Calculated properties

compound & space group & case & method & remark & result \\
\hline
wurtzite gallium nitride & P6₃mc & interstitial F atom, spin magnetic moments of 1 and 0 μB in charge states 0 and -1, respectively & DD-r2SCAN & one charge is never the lowest (negative U); from an extrapolated curve; such values missed their lab check & relaxation energy in charge state 0, from the equilibrium geometry of charge state -1 1.45 eV; Huang–Rhys factor for lattice relaxation after the charge-state change -1 → 0, evaluated in charge state 0 66 \\
monoclinic hafnium oxide & - & substitutional Ir on the Hf site, spin magnetic moments of 0 and 1 μB in charge states -1 and -2, respectively & r²SCAN & a lower electronic state was found; one charge is never the lowest (negative U); from an extrapolated curve; such values missed their lab check & relaxation energy in charge state -2, from the equilibrium geometry of charge state -1 1.67 eV \\
alpha-quartz silica & - & substitutional Ir on the Si site, net magnetization 0 μB (q = +1), 1 μB (q = 0), metastable geometry for q = 0 & r²SCAN & such values missed their lab check & relaxation energy in charge state +1, from the equilibrium geometry of charge state 0 1.12 eV; Huang–Rhys factor for lattice relaxation after the charge-state change 0 → +1, evaluated in charge state +1 40; effective phonon energy ħΩ in charge state +1, along the +1/0 configuration coordinate 21 meV; relaxation energy in charge state 0, from the equilibrium geometry of charge state +1 1.37 eV; Huang–Rhys factor for lattice relaxation after the charge-state change +1 → 0, evaluated in charge state 0 42; effective phonon energy ħΩ in charge state 0, along the +1/0 configuration coordinate 27 meV \\
β-silicon nitride & - & interstitial Si, spin magnetic moments of 0 and 1 μB in charge states 0 and -1, respectively & HSE06 & the spin is unsure; a lower electronic state was found; such values missed their lab check & relaxation energy in charge state 0, from the equilibrium geometry of charge state -1 1.26 eV; relaxation energy in charge state -1, from the equilibrium geometry of charge state 0 1.48 eV \\
diamond cubic silicon & Fd3̄m & Ge–vacancy pair, net magnetization 1 μB (q = -1), 0 μB (q = -2), metastable geometry for q = -1 & HSE06 & such values missed their lab check & relaxation energy in charge state -1, from the equilibrium geometry of charge state -2 0.28 eV; relaxation energy in charge state -2, from the equilibrium geometry of charge state -1 0.29 eV \\
4H-silicon carbide & P6₃mc & substitutional Mo on the Si site, Si(k) site, total magnetization 0 μ_B (q = +2) and 1 μ_B (q = +1) & HISS & such values missed their lab check & relaxation energy in charge state +2, from the equilibrium geometry of charge state +1 0.37 eV; Huang–Rhys factor for lattice relaxation after the charge-state change +1 → +2, evaluated in charge state +2 4.4; effective phonon energy ħΩ in charge state +2, along the +2/+1 configuration coordinate 78 meV; relaxation energy in charge state +1, from the equilibrium geometry of charge state +2 0.38 eV; Huang–Rhys factor for lattice relaxation after the charge-state change +2 → +1, evaluated in charge state +1 4.5; effective phonon energy ħΩ in charge state +1, along the +2/+1 configuration coordinate 77 meV \\